Simulation summary

With r2SCAN meta-GGA, we obtain for Ca₂ZnAsP [Cmc2₁] a vibrational free energy F_vib at T = 50 K of 32 meV/atom, a vibrational free energy F_vib at T = 100 K of 29 meV/atom, a vibrational free energy F_vib at T = 200 K of 12 meV/atom, a vibrational free energy F_vib at T = 298 K of -17 meV/atom, a vibrational free energy F_vib at T = 600 K of -146 meV/atom and a vibrational free energy F_vib at T = 1000 K of -376 meV/atom.
Calculations on La₂OTe₂ [Ibam] with r²SCAN+rVV10 yield a vibrational free energy F_vib at T = 50 K of 26 meV/atom, a vibrational free energy F_vib at T = 100 K of 20 meV/atom, a vibrational free energy F_vib at T = 200 K of -4 meV/atom, a vibrational free energy F_vib at T = 298 K of -40 meV/atom, a vibrational free energy F_vib at T = 600 K of -193 meV/atom and a vibrational free energy F_vib at T = 1000 K of -454 meV/atom.
Calculations on Ba₃Al₂Sn₂ [Immm] with r2SCAN meta-GGA yield a vibrational free energy F_vib at T = 50 K of 21 meV/atom, a vibrational free energy F_vib at T = 100 K of 14 meV/atom, a vibrational free energy F_vib at T = 200 K of -15 meV/atom, a vibrational free energy F_vib at T = 298 K of -55 meV/atom, a vibrational free energy F_vib at T = 600 K of -221 meV/atom and a vibrational free energy F_vib at T = 1000 K of -500 meV/atom.
With r2SCAN meta-GGA, we obtain for Rb₂Gd₄Cu₄S₉ [C2/m] a vibrational free energy F_vib at T = 50 K of 30 meV/atom, a vibrational free energy F_vib at T = 100 K of 25 meV/atom, a vibrational free energy F_vib at T = 200 K of 4 meV/atom, a vibrational free energy F_vib at T = 298 K of -27 meV/atom, a vibrational free energy F_vib at T = 600 K of -167 meV/atom and a vibrational free energy F_vib at T = 1000 K of -412 meV/atom.
With r2SCAN meta-GGA, we obtain for ErAgPb [P6̄2m] a vibrational free energy F_vib at T = 50 K of 15 meV/atom, a vibrational free energy F_vib at T = 100 K of 6 meV/atom, a vibrational free energy F_vib at T = 200 K of -27 meV/atom, a vibrational free energy F_vib at T = 298 K of -72 meV/atom, a vibrational free energy F_vib at T = 600 K of -254 meV/atom and a vibrational free energy F_vib at T = 1000 K of -557 meV/atom.
With r²SCAN+U+rVV10, we obtain for CoO₂ [C2/m] a vibrational free energy F_vib at T = 50 K of 85 meV/atom, a vibrational free energy F_vib at T = 100 K of 84 meV/atom, a vibrational free energy F_vib at T = 200 K of 79 meV/atom, a vibrational free energy F_vib at T = 298 K of 69 meV/atom, a vibrational free energy F_vib at T = 600 K of 5 meV/atom and a vibrational free energy F_vib at T = 1000 K of -134 meV/atom.
With r2SCAN meta-GGA, we obtain for HfPN₃ [C2/c] a vibrational free energy F_vib at T = 50 K of 95 meV/atom, a vibrational free energy F_vib at T = 100 K of 94 meV/atom, a vibrational free energy F_vib at T = 200 K of 87 meV/atom, a vibrational free energy F_vib at T = 298 K of 75 meV/atom, a vibrational free energy F_vib at T = 600 K of 8 meV/atom and a vibrational free energy F_vib at T = 1000 K of -133 meV/atom.
With r²SCAN+rVV10, we obtain for C₆H₁₀S [C2/c] a vibrational free energy F_vib at T = 50 K of 229 meV/atom, a vibrational free energy F_vib at T = 100 K of 228 meV/atom, a vibrational free energy F_vib at T = 200 K of 221 meV/atom, a vibrational free energy F_vib at T = 298 K of 211 meV/atom, a vibrational free energy F_vib at T = 600 K of 163 meV/atom and a vibrational free energy F_vib at T = 1000 K of 65 meV/atom.
With r2SCAN meta-GGA, we obtain for Zn₂TeO₅ [C2/c] a vibrational free energy F_vib at T = 50 K of 67 meV/atom, a vibrational free energy F_vib at T = 100 K of 65 meV/atom, a vibrational free energy F_vib at T = 200 K of 55 meV/atom, a vibrational free energy F_vib at T = 298 K of 38 meV/atom, a vibrational free energy F_vib at T = 600 K of -50 meV/atom and a vibrational free energy F_vib at T = 1000 K of -222 meV/atom.
Calculations on Zr₃Si [P4₂/n] with r2SCAN meta-GGA yield a vibrational free energy F_vib at T = 50 K of 34 meV/atom, a vibrational free energy F_vib at T = 100 K of 31 meV/atom, a vibrational free energy F_vib at T = 200 K of 13 meV/atom, a vibrational free energy F_vib at T = 298 K of -14 meV/atom, a vibrational free energy F_vib at T = 600 K of -142 meV/atom and a vibrational free energy F_vib at T = 1000 K of -370 meV/atom.
Calculations on VOCl [Pmmn] with r²SCAN+U+rVV10 yield a vibrational free energy F_vib at T = 50 K of 57 meV/atom, a vibrational free energy F_vib at T = 100 K of 56 meV/atom, a vibrational free energy F_vib at T = 200 K of 45 meV/atom, a vibrational free energy F_vib at T = 298 K of 27 meV/atom, a vibrational free energy F_vib at T = 600 K of -68 meV/atom and a vibrational free energy F_vib at T = 1000 K of -251 meV/atom.
Calculations on Cs₃LiF₄ [C2/m] with r2SCAN meta-GGA yield a vibrational free energy F_vib at T = 50 K of 30 meV/atom, a vibrational free energy F_vib at T = 100 K of 24 meV/atom, a vibrational free energy F_vib at T = 200 K of -1 meV/atom, a vibrational free energy F_vib at T = 298 K of -36 meV/atom, a vibrational free energy F_vib at T = 600 K of -185 meV/atom and a vibrational free energy F_vib at T = 1000 K of -443 meV/atom.
Calculations on Ir₂TiAl [I4/mmm] with r2SCAN meta-GGA yield a vibrational free energy F_vib at T = 50 K of 37 meV/atom, a vibrational free energy F_vib at T = 100 K of 34 meV/atom, a vibrational free energy F_vib at T = 200 K of 17 meV/atom, a vibrational free energy F_vib at T = 298 K of -10 meV/atom, a vibrational free energy F_vib at T = 600 K of -133 meV/atom and a vibrational free energy F_vib at T = 1000 K of -356 meV/atom.
With r²SCAN+U, we obtain for CoBO3 [R-3c] a vibrational free energy F_vib at T = 50 K of 112 meV/atom, a vibrational free energy F_vib at T = 100 K of 112 meV/atom, a vibrational free energy F_vib at T = 200 K of 109 meV/atom, a vibrational free energy F_vib at T = 298 K of 102 meV/atom, a vibrational free energy F_vib at T = 600 K of 51 meV/atom and a vibrational free energy F_vib at T = 1000 K of -65 meV/atom.
Calculations on Cs₂UO₄ [I4/mmm] with r2SCAN meta-GGA yield a vibrational free energy F_vib at T = 50 K of 43 meV/atom, a vibrational free energy F_vib at T = 100 K of 38 meV/atom, a vibrational free energy F_vib at T = 200 K of 19 meV/atom, a vibrational free energy F_vib at T = 298 K of -9 meV/atom, a vibrational free energy F_vib at T = 600 K of -136 meV/atom and a vibrational free energy F_vib at T = 1000 K of -363 meV/atom.
Calculations on zinc-blende CoO with r²SCAN+U yield a vibrational free energy F_vib at T = 50 K of 60 meV/atom, a vibrational free energy F_vib at T = 100 K of 58 meV/atom, a vibrational free energy F_vib at T = 200 K of 48 meV/atom, a vibrational free energy F_vib at T = 298 K of 29 meV/atom, a vibrational free energy F_vib at T = 600 K of -64 meV/atom and a vibrational free energy F_vib at T = 1000 K of -244 meV/atom.